Simulation summary

| Crystal | Space group | Case | Theory | Result | experiment |
|---|---|---|---|---|---|
| tetragonal BaTiO₃ | - | -2% uniaxial strain along [100] | r2SCAN | frequency of the lowest Γ-point optical mode (negative values denote imaginary frequencies) -144.7 cm⁻¹ | - |
| titanium chromium nitride Ti₄CrN₅ | I4/m, No. 87 | - | SevenNet-l3i5 (machine-learned potential) | frequency of the lowest Γ-point optical mode (negative values denote imaginary frequencies) 80.95 cm⁻¹ | - |
| Zn₃As₂S₂Cl₈ | C2/m, No. 12 | - | PET-MAD-S 1.6 (machine-learned potential) | frequency of the lowest Γ-point optical mode (negative values denote imaginary frequencies) -116.9 cm⁻¹ | - |
| aluminum niobium carbide Al₃NbC₄ | Cmmm, No. 65 | - | PET-OMat-S (machine-learned potential) | frequency of the lowest Γ-point optical mode (negative values denote imaginary frequencies) 136.1 cm⁻¹ | - |
| trigonal Te | - | -0.75% biaxial strain in the (0001) plane | SevenNet-l3i5+D3(BJ) (machine-learned potential) | frequency of the lowest Γ-point optical mode (negative values denote imaginary frequencies) 57.48 cm⁻¹ | - |
| ordered GeS₁.₅Se₀.₅ | P3m1, No. 156 | - | PBE+D3(BJ) | frequency of the lowest Γ-point optical mode (negative values denote imaginary frequencies) 30.54 cm⁻¹ | - |
| S | P3₂21, No. 154 | -1.5% uniaxial strain along [1-100] | PBE+D3(BJ) | frequency of the lowest Γ-point optical mode (negative values denote imaginary frequencies) 135.8 cm⁻¹ | - |
| ordered W₀.₅Mo₀.₅SSe | P-6m2, No. 187 | +3.6% biaxial strain in the (0001) plane, other dimensions held | MACE-MPA-0+D3(BJ) (machine-learned potential) | frequency of the lowest Γ-point optical mode (negative values denote imaginary frequencies) 16.43 cm⁻¹ | - |
| Ge₃Hf₃N₈ | Pm, No. 6 | - | PET-OMat-S (machine-learned potential) | frequency of the lowest Γ-point optical mode (negative values denote imaginary frequencies) -98.11 cm⁻¹ | - |
| CsCl-type RuSi | Pm-3m | +2% biaxial strain in the (001) plane | PET-OMat-S (machine-learned potential) | frequency of the lowest Γ-point optical mode (negative values denote imaginary frequencies) 203.2 cm⁻¹ | - |
| intermetallic EuZnSn | Immm, No. 71 | - | MACE-MPA-0 (machine-learned potential) | frequency of the lowest Γ-point optical mode (negative values denote imaginary frequencies) -29.47 cm⁻¹ | - |
| ordered Ge₀.₂₅Si₀.₇₅O₂ | Cmmm, No. 65 | +3% biaxial strain in the (010) plane | rigid-ion Morse (force field) | frequency of the lowest Γ-point optical mode (negative values denote imaginary frequencies) 39.62 cm⁻¹ | - |
| alpha′-Ag3In | Pm-3m | +0.8% biaxial strain in the (111) plane | PET-OMAD-S (machine-learned potential) | frequency of the lowest Γ-point optical mode (negative values denote imaginary frequencies) 90.16 cm⁻¹ | - |
| fluorite CdF₂ | - | - | PBEsol | frequency of the lowest Γ-point optical mode (negative values denote imaginary frequencies) 223.2 cm⁻¹; orientationally averaged electronic relative permittivity ε_r,∞ 2.867; long-wavelength refractive index n_∞ averaged over polarisation directions 1.693; refractive index difference n_e − n_o 0.000 | electronic permittivity = 2.4 (fluorite), refractive index = 1.56 (C1 (fluorite), at 589 nm) |
| cadmoselite (CdSe) | - | -0.5% uniaxial strain along [0001] | PBEsol+D3(BJ) | frequency of the lowest Γ-point optical mode (negative values denote imaginary frequencies) 23.96 cm⁻¹ | - |
| In₂TlAlSbAs₃ | Cm, No. 8 | - | MACE-MPA-0 (machine-learned potential) | frequency of the lowest Γ-point optical mode (negative values denote imaginary frequencies) 30.12 cm⁻¹ | - |
| intermetallic TiAl | P-6m2, No. 187 | +3% biaxial strain in the (0001) plane, other dimensions held | MEAM (force field) | frequency of the lowest Γ-point optical mode (negative values denote imaginary frequencies) 226.6 cm⁻¹ | - |
| intermetallic CuNi₃ | Pm-3m, No. 221 | - | PBEsol | frequency of the lowest Γ-point optical mode (negative values denote imaginary frequencies) 206.5 cm⁻¹ | - |
| Al₃As₂Sb | Imm2, No. 44 | +2% uniaxial strain along [010] | PBEsol | frequency of the lowest Γ-point optical mode (negative values denote imaginary frequencies) 72.27 cm⁻¹ | - |
| ordered AlSe₀.₇₅S₀.₂₅ | P3m1, No. 156 | - | PBE+D3(BJ) | frequency of the lowest Γ-point optical mode (negative values denote imaginary frequencies) 21.93 cm⁻¹ | - |
| ZrWO5 | I4mm | - | PBE | frequency of the lowest Γ-point optical mode (negative values denote imaginary frequencies) -163.9 cm⁻¹ | - |
| tantalum tungsten carbide TaWC₂ | P4/mmm, No. 123 | +2.4% biaxial strain in the (001) plane, other dimensions held | SevenNet-l3i5 (machine-learned potential) | frequency of the lowest Γ-point optical mode (negative values denote imaginary frequencies) -139.2 cm⁻¹ | - |
| cadmium manganese telluride Cd₄MnTe₅ | Imm2, No. 44 | - | MACE-MPA-0 (machine-learned potential) | frequency of the lowest Γ-point optical mode (negative values denote imaginary frequencies) 28.00 cm⁻¹ | - |
| Y₄S₅O | Cm, No. 8 | - | MACE-MPA-0+D3(BJ) (machine-learned potential) | frequency of the lowest Γ-point optical mode (negative values denote imaginary frequencies) 72.00 cm⁻¹ | - |